Relaxed structures from a DFT study of these cases:
- an N vacancy with added F near the interface of Si3N4 on the polar faces of GaN
- an N vacancy near the interface of Si3N4 on the polar faces of GaN

They can include metastable forms and reference structures, such as a clean host or a free molecule. Learned potentials proposed many of the starting structures, and made any amorphous part.

A periodic cell (FGa75H21N145Si50), relaxed in HSE06:
292
Lattice="11.4786 0 0 -0.4415 11.4701 0 -0.2932 -0.2245 23.9293" pbc="T T T"
H 7.189 10.33 0.025
N 10.158 1.232 0.443
N 0.026 6.627 0.541
N 9.181 4.404 0.684
N 6.986 1.974 0.813
N 3.834 2.719 0.839
N 0.757 3.565 0.833
N 6.125 4.987 0.754
N 2.158 8.866 0.833
N 10.53 9.639 0.783
N 4.304 11.096 0.789
N 1.679 0.438 0.863
N 3.049 5.785 0.877
N 8.296 7.362 0.921
N 5.254 8.085 0.892
N 7.404 10.411 1.007
Ga 8.733 2.505 1.244
Ga 10.124 7.843 1.341
Ga 9.219 10.976 1.305
Ga 0.393 1.685 1.359
Ga 5.685 3.184 1.405
Ga 10.947 4.878 1.409
Ga 7.839 5.566 1.446
Ga 4.747 6.268 1.408
Ga 1.774 7.038 1.361
Ga 0.83 10.188 1.387
Ga 6.523 0.284 1.457
Ga 3.369 0.909 1.452
Ga 2.575 4.092 1.457
Ga 3.908 9.344 1.492
Ga 6.989 8.622 1.551
N 0.338 1.761 3.334
N 8.779 2.526 3.263
N 10.951 4.85 3.329
N 1.677 7.106 3.347
N 10.088 7.86 3.305
N 9.2 10.953 3.287
N 6.517 0.217 3.404
N 3.461 0.967 3.403
N 5.639 3.282 3.365
N 2.555 4.021 3.4
N 7.858 5.565 3.37
N 4.801 6.334 3.381
N 3.894 9.379 3.41
N 0.796 10.137 3.361
N 6.984 8.628 3.456
Ga 1.665 0.47 3.97
Ga 10.069 1.257 3.972
Ga 6.996 2.019 3.952
Ga 3.886 2.758 4.017
Ga 0.787 3.533 3.985
Ga 9.194 4.288 3.973
Ga 6.086 5.05 4.017
Ga 3.01 5.825 3.974
Ga -0.068 6.618 4.004
Ga 8.33 7.35 4.006
Ga 2.106 8.877 4.014
Ga 10.508 9.662 3.962
Ga 7.435 10.442 3.996
Ga 4.328 11.174 4.047
Ga 5.213 8.099 4.054
N 1.662 0.489 5.945
N 10.058 1.256 5.93
N 6.981 2.017 5.926
N 0.787 3.552 5.938
N 9.191 4.307 5.927
N 3.001 5.836 5.944
N 8.31 7.367 5.948
N 10.495 9.671 5.923
N 7.419 10.435 5.946
N 3.88 2.78 5.966
N 6.089 5.063 5.962
N -0.087 6.61 5.95
N 5.202 8.119 5.99
N 2.109 8.9 5.963
N 4.321 11.183 5.987
Ga 6.534 0.238 6.588
Ga 3.431 0.999 6.587
Ga 0.344 1.774 6.577
Ga 8.735 2.526 6.574
Ga 5.649 3.276 6.589
Ga 2.555 4.058 6.592
Ga 10.954 4.823 6.583
Ga 7.856 5.579 6.564
Ga 4.758 6.329 6.608
Ga 1.687 7.111 6.586
Ga 10.07 7.893 6.576
Ga 6.976 8.649 6.575
Ga 3.873 9.399 6.601
Ga 0.78 10.177 6.586
Ga 9.177 10.946 6.574
N 3.435 1.015 8.534
N 0.337 1.796 8.536
N 8.726 2.541 8.528
N 5.64 3.278 8.543
N 10.961 4.841 8.537
N 7.844 5.595 8.504
N 1.687 7.127 8.533
N 10.062 7.913 8.522
N 6.959 8.657 8.525
N 3.866 9.396 8.544
N 9.156 10.958 8.525
N 6.514 0.234 8.551
N 2.553 4.067 8.555
N 4.756 6.329 8.563
N 0.772 10.184 8.561
Ga 9.178 4.34 9.129
Ga -0.082 6.644 9.145
Ga 8.292 7.379 9.126
Ga 1.67 0.526 9.15
Ga 10.053 1.267 9.16
Ga 6.964 2.017 9.181
Ga 3.871 2.794 9.207
Ga 0.803 3.567 9.22
Ga 6.096 5.054 9.171
Ga 2.98 5.845 9.219
Ga 5.197 8.123 9.161
Ga 2.11 8.899 9.186
Ga 10.461 9.699 9.178
Ga 7.398 10.433 9.178
Ga 4.288 11.183 9.166
N 8.294 7.398 11.045
N 1.665 0.544 11.084
N 10.035 1.277 11.101
N 9.183 4.382 11.057
N 6.106 5.022 11.129
N -0.077 6.695 11.073
N 5.188 8.102 11.111
N 7.375 10.427 11.15
N 4.244 11.141 11.104
N 6.97 2.001 11.152
N 3.867 2.802 11.164
N 0.808 3.595 11.212
N 2.961 5.877 11.175
N 2.091 8.926 11.171
N 10.425 9.755 11.169
Ga 0.755 10.239 11.577
Ga 6.438 0.201 11.72
Ga 8.757 2.599 11.686
Ga 10.948 4.921 11.66
Ga 7.846 5.642 11.741
Ga 4.763 6.296 11.734
Ga 10.043 7.928 11.724
Ga 6.959 8.618 11.722
Ga 3.416 1 11.815
Ga 0.325 1.78 11.795
Ga 5.637 3.244 11.779
Ga 3.879 9.35 11.783
Ga 9.078 11.039 11.821
Ga 2.582 4.103 11.927
Ga 1.644 7.154 11.867
H 0.266 1.578 13.333
H 3.52 1.02 13.389
F 0.631 10.482 13.447
N 8.997 2.942 13.536
N 6.126 0.05 13.567
N 10.835 5.234 13.608
N 4.988 6.139 13.629
N 9.96 7.834 13.622
N 6.958 8.28 13.612
N 8.099 5.755 13.66
N 2.959 4.297 13.807
N 1.36 7.35 13.788
N 3.99 8.769 13.836
N 9.058 -0.035 13.909
N 5.595 3.139 13.888
H 0.029 4.572 14.022
H 6.567 3.41 14.077
Si 9.194 4.56 14.094
Si 8.381 7.409 14.168
Si 5.458 7.645 14.234
H 4.267 9.691 14.205
Si -0.237 6.896 14.289
H 0.515 2.627 14.437
Si 4.558 4.666 14.374
H 9.358 10.916 14.425
Si 5.698 1.362 14.646
Si 6.994 11.169 14.622
Si 8.921 1.691 14.693
Si 2.367 8.405 14.749
N 0.611 3.353 15.15
Si 1.054 10.351 15.235
N 7.347 1.367 15.298
Si 2.216 3.885 15.285
N 1.653 0.618 15.459
N 9.266 4.244 15.748
N 10.805 10.474 15.695
N 10.218 1.741 15.845
N 3.4 2.701 15.837
N 4.73 0.454 15.924
N 5.709 7.645 15.935
N 8.48 7.838 15.874
N 6.625 10.167 15.934
N -0.381 6.786 16.033
N 4.705 4.818 16.101
Si 0.013 0.664 16.198
Si 10.684 3.376 16.172
Si 3.07 1.124 16.272
H 9.106 5.008 16.391
N 1.966 5.226 16.418
N 2.849 7.924 16.35
Si 7.061 8.579 16.456
Si 9.817 7.574 16.923
Si 5.318 10.847 16.946
Si 4.542 3.319 16.99
Si 4.442 7.891 17.001
H 6.457 2.062 17.107
N 1.377 10.024 17.075
Si 3.461 5.388 17.23
Si 0.508 5.728 17.164
Si -0.277 10.141 17.348
N -0.38 4.176 17.608
N 4.304 9.553 17.573
N 5.706 2.347 17.737
Si 2.573 9.124 17.724
H 6.839 6.024 17.85
N 2.601 1.339 17.907
N -0.126 0.278 17.967
N 10.33 8.879 17.973
N 9.426 6.4 18.102
N 6.872 0.108 18.198
N 3.508 3.977 18.207
N 4.154 6.635 18.169
N 7.105 8.752 18.17
H 2.088 0.573 18.316
N 0.637 6.716 18.61
H 8.731 2.12 18.735
Si 7.954 5.963 18.808
Si 2.695 2.696 18.936
Si 7.394 10.345 18.9
Si 10.085 3.863 19.042
N 9.676 2.183 19.098
Si 5.908 1.256 19.171
Si 10.399 0.659 19.381
N 8.376 4.397 19.351
Si 10.594 6.488 19.387
N 2.18 8.784 19.433
N 9.005 10.652 19.508
Si 6.526 8.104 19.738
Si 10.13 9.27 19.66
Si 4.314 6.237 19.876
N 4.998 -0.106 19.975
N 1.336 2.997 19.978
Si 1.631 7.217 19.981
N 3.862 2.248 20.096
N 10.955 4.944 20.076
N 5.457 4.865 20.207
N 2.593 5.815 20.304
N 7.52 6.833 20.256
N 9.919 7.744 20.337
N 4.929 7.898 20.318
N 6.664 9.731 20.335
N 6.426 2.446 20.385
Si 7.13 4.017 20.449
N 2.162 0.286 20.518
Si 1.148 4.621 20.621
N -0.003 9.862 20.612
Si 1.743 10.028 20.622
Si 3.793 0.701 20.809
Si 4.92 3.323 20.768
Si 4.806 9.712 20.832
N 11.008 0.916 21.128
Si 1.148 1.57 21.056
H -0.36 10.694 21.099
Si 8.71 7.344 21.478
H 0.174 8.194 21.515
N 0.713 7.33 21.573
N 3.165 9.87 21.715
Si 7.288 10.068 21.93
N 8.39 0.255 22.154
N 7.37 4.284 22.184
N 0.781 4.804 22.328
N 8.218 8.713 22.333
N 4.518 3.614 22.415
N 9.556 5.997 22.365
N 5.557 10.138 22.424
H 7.585 0.799 22.48
N 4.09 0.93 22.482
Si 9.822 1.239 22.492
N 1.68 2.278 22.544
N 10.124 3.012 22.523
H 5.49 6.107 22.554
Si -0.161 6.208 22.65
Si 8.975 4.376 22.84
Si 5.787 4.71 22.93
Si 3.428 2.392 23.049
Si 0.38 3.329 23.041
Si 4.074 10.824 22.971
H 1.925 8.643 23.743
H 10.166 9.395 23.694
H 7.953 7.307 23.842
H 4.998 7.918 23.804

A periodic cell (Ga75H21N146Si50), relaxed in r2SCAN:
292
Lattice="11.4786 0 0 -0.4415 11.4701 0 -0.2932 -0.2245 23.9293" pbc="T T T"
H 7.25 10.307 0.024
N 10.158 1.237 0.446
N 0.03 6.635 0.545
N 9.181 4.41 0.688
N 1.685 0.439 0.844
N 6.991 1.972 0.8
N 3.836 2.719 0.842
N 0.76 3.572 0.838
N 6.129 4.985 0.767
N 2.166 8.863 0.832
N 10.538 9.642 0.784
N 4.3 11.097 0.783
N 3.056 5.782 0.866
N 8.302 7.361 0.928
N 5.263 8.085 0.895
N 7.417 10.41 1.014
Ga 8.736 2.504 1.253
Ga 10.133 7.846 1.347
Ga 9.232 10.979 1.319
Ga 6.527 0.279 1.448
Ga 0.401 1.685 1.36
Ga 5.689 3.176 1.411
Ga 10.949 4.881 1.42
Ga 4.75 6.267 1.415
Ga 1.782 7.035 1.365
Ga 0.841 10.189 1.388
Ga 3.371 0.907 1.458
Ga 2.581 4.091 1.466
Ga 7.843 5.566 1.461
Ga 3.916 9.344 1.493
Ga 6.997 8.621 1.559
N 0.357 1.747 3.339
N 8.796 2.509 3.272
N 10.968 4.838 3.341
N 10.107 7.853 3.31
N 9.221 10.944 3.3
N 6.533 0.202 3.402
N 3.474 0.954 3.409
N 5.654 3.264 3.372
N 2.571 4.007 3.409
N 7.875 5.554 3.381
N 4.815 6.322 3.385
N 1.693 7.096 3.351
N 3.91 9.37 3.413
N 0.816 10.13 3.362
N 7.003 8.619 3.464
Ga 1.683 0.457 3.991
Ga 10.093 1.243 3.994
Ga 7.013 2.001 3.962
Ga 3.901 2.739 4.033
Ga 0.804 3.515 4
Ga 9.211 4.272 3.983
Ga 6.102 5.035 4.021
Ga 3.024 5.812 3.983
Ga -0.051 6.608 4.015
Ga 8.353 7.34 4.015
Ga 2.122 8.867 4.022
Ga 10.532 9.652 3.975
Ga 7.456 10.434 4.008
Ga 5.229 8.089 4.057
Ga 4.344 11.163 4.059
N 7.009 1.99 5.937
N 9.218 4.279 5.935
N 3.023 5.809 5.947
N 10.532 9.653 5.935
N 1.692 0.464 5.965
N 10.097 1.23 5.959
N 3.904 2.747 5.986
N 0.813 3.516 5.957
N 6.117 5.036 5.963
N -0.063 6.588 5.961
N 8.347 7.349 5.955
N 5.228 8.1 5.99
N 2.132 8.881 5.971
N 7.455 10.421 5.961
N 4.345 11.165 6.003
Ga 6.56 0.213 6.606
Ga 3.45 0.969 6.631
Ga 0.384 1.738 6.627
Ga 8.765 2.498 6.588
Ga 5.676 3.248 6.596
Ga 2.579 4.03 6.605
Ga 10.983 4.795 6.591
Ga 7.887 5.559 6.562
Ga 4.785 6.304 6.599
Ga 1.715 7.09 6.595
Ga 10.107 7.883 6.6
Ga 7.006 8.628 6.573
Ga 3.896 9.376 6.614
Ga 0.812 10.157 6.623
Ga 9.22 10.916 6.608
N 8.762 2.502 8.544
N 10.998 4.796 8.543
N 7.884 5.571 8.497
N 4.791 6.291 8.542
N 1.723 7.093 8.534
N 10.115 7.91 8.548
N 7.002 8.63 8.514
N 6.548 0.196 8.576
N 3.455 0.968 8.594
N 0.396 1.734 8.603
N 5.672 3.24 8.55
N 2.583 4.024 8.566
N 3.896 9.361 8.552
N 0.823 10.158 8.593
N 9.222 10.914 8.57
Ga 9.211 4.311 9.127
Ga -0.047 6.608 9.142
Ga 8.341 7.36 9.119
Ga 5.238 8.084 9.141
Ga 10.093 1.233 9.194
Ga 6.998 1.985 9.191
Ga 3.902 2.757 9.222
Ga 0.838 3.523 9.248
Ga 6.133 5.026 9.156
Ga 3.019 5.81 9.208
Ga 2.138 8.863 9.228
Ga 7.453 10.394 9.177
Ga 4.319 11.131 9.196
Ga 1.712 0.448 9.292
Ga 10.555 9.682 9.282
N 9.205 4.349 11.048
N 8.352 7.384 11.031
N 10.072 1.247 11.136
N 6.15 4.986 11.101
N -0.055 6.643 11.058
N 5.257 8.043 11.061
N 6.999 1.96 11.18
N 3.904 2.763 11.186
N 0.833 3.536 11.246
N 3.012 5.812 11.152
N 2.14 8.84 11.168
N 7.442 10.393 11.152
N 4.291 11.076 11.152
N 1.734 0.441 11.286
N 10.565 9.749 11.312
Ga 6.5 0.154 11.657
Ga 8.792 2.578 11.692
Ga 10.966 4.882 11.659
Ga 7.874 5.632 11.714
Ga 4.807 6.259 11.724
Ga 10.097 7.904 11.737
Ga 6.998 8.58 11.703
Ga 3.509 0.972 11.847
Ga 5.676 3.237 11.783
Ga 1.679 7.064 11.837
Ga 3.918 9.222 11.82
Ga 9.144 10.996 11.847
Ga 0.358 1.723 11.861
Ga 2.606 4.071 11.933
Ga 0.94 10.105 12.024
H 0.199 1.523 13.395
H 3.939 1.165 13.473
N 8.96 2.968 13.539
N 6.082 -0.079 13.575
N 10.798 5.22 13.588
N 8.089 5.79 13.623
N 5.089 6.074 13.602
N 9.984 7.841 13.633
N 6.967 8.309 13.593
H 4.953 10.626 13.62
N 1.392 7.163 13.745
N 4.034 8.614 13.681
N 2.96 4.28 13.805
N 9.022 -0.007 13.935
N 5.583 3.136 13.87
N 1.565 9.842 13.937
H -0.007 4.561 14.008
H 6.554 3.381 14.098
Si 9.158 4.593 14.077
Si 8.382 7.436 14.144
Si 5.429 7.654 14.168
Si -0.216 6.868 14.267
H 0.442 2.665 14.448
Si 4.57 4.664 14.358
Si 2.462 8.372 14.431
H 9.336 10.964 14.466
Si 5.511 1.36 14.583
Si 8.837 1.724 14.681
Si 6.994 11.157 14.671
N 7.227 1.365 15.175
N 0.548 3.4 15.153
Si 0.885 10.595 15.238
Si 2.174 3.908 15.267
N 1.507 0.807 15.502
N 9.194 4.331 15.743
N 10.657 10.645 15.669
N 3.37 2.725 15.843
N 4.645 0.449 15.908
N 10.079 1.838 15.9
N 5.676 7.652 15.893
N 8.456 7.856 15.857
N -0.397 6.792 16.017
N 6.589 10.171 15.954
N 4.704 4.827 16.092
Si 10.605 3.463 16.169
N 2.799 8.045 16.162
Si -0.118 0.805 16.274
Si 2.999 1.17 16.287
H 9.037 5.12 16.356
N 1.948 5.252 16.398
Si 7.02 8.564 16.446
Si 9.795 7.584 16.897
Si 4.363 7.931 16.89
N 1.278 10.032 16.886
Si 5.253 10.853 16.933
Si 4.53 3.34 16.984
H 6.417 2.061 17.073
Si 0.495 5.756 17.148
Si 3.443 5.396 17.202
Si -0.373 10.196 17.29
N 4.237 9.577 17.543
N 11.065 4.208 17.611
Si 2.498 9.159 17.585
N 5.687 2.356 17.722
H 6.802 6.043 17.841
N 2.578 1.35 17.932
N 10.294 8.916 17.938
N -0.158 0.316 17.997
N 9.389 6.434 18.09
N 4.06 6.699 18.102
N 6.848 0.12 18.174
N 3.486 3.998 18.196
N 7.075 8.758 18.158
H 2.025 0.613 18.343
N 0.598 6.746 18.588
H 8.721 2.141 18.685
Si 7.919 5.989 18.797
Si 2.663 2.73 18.94
Si 7.365 10.354 18.881
Si 10.055 3.885 19.05
N 9.637 2.204 19.122
Si 5.907 1.271 19.158
N 8.348 4.423 19.337
N 2.098 8.849 19.331
Si 10.355 0.682 19.417
Si 10.56 6.51 19.372
N 8.971 10.67 19.504
Si 10.104 9.294 19.642
Si 6.495 8.12 19.725
Si 4.269 6.277 19.824
Si 1.599 7.268 19.939
N 4.973 -0.066 19.956
N 1.29 3.026 19.967
N 3.807 2.298 20.122
N 10.921 4.975 20.076
N 5.421 4.9 20.169
N 2.558 5.858 20.272
N 7.493 6.856 20.253
N 9.893 7.77 20.318
N 4.888 7.92 20.28
N 6.634 9.752 20.32
N 6.395 2.472 20.372
Si 7.109 4.038 20.44
N 2.136 0.319 20.51
Si 1.117 4.654 20.613
N -0.034 9.889 20.595
Si 1.712 10.062 20.579
Si 3.769 0.738 20.799
Si 4.889 3.367 20.758
Si 4.774 9.733 20.806
N 10.982 0.935 21.137
Si 1.123 1.597 21.057
H -0.395 10.7 21.114
Si 8.69 7.372 21.473
H 0.158 8.233 21.522
N 0.699 7.369 21.563
N 3.131 9.877 21.677
Si 7.254 10.094 21.919
N 8.358 0.285 22.151
N 7.359 4.302 22.178
N 0.769 4.831 22.323
N 8.2 8.746 22.324
N 4.512 3.637 22.417
N 9.543 6.028 22.367
N 5.524 10.145 22.408
H 7.558 0.825 22.504
N 4.072 0.939 22.476
Si 9.799 1.26 22.501
N 1.67 2.301 22.54
N 10.117 3.035 22.523
H 5.49 6.121 22.567
Si -0.166 6.24 22.651
Si 8.966 4.398 22.839
Si 5.782 4.724 22.946
Si 3.423 2.406 23.05
Si 0.377 3.354 23.045
Si 4.045 10.827 22.961
H 1.93 8.638 23.739
H 10.174 9.403 23.692
H 7.954 7.29 23.847
H 5.009 7.916 23.804
